Cl1 H1 Na2 (#166), (10-10) plane strained biaxially by -0.5% | GGA-PBE | strain along the (10-10) plane normal: 0.397 %
Au2 Ga1 Li4 Pb1 (#160), (10-10) plane strained biaxially by -2% | GGA-PBE | strain along the (10-10) plane normal: 2.127 %
C3 N1 Zr4 (#166), (10-10) plane strained biaxially by -0.8% | GGA-PBE | strain along the (10-10) plane normal: 0.410 %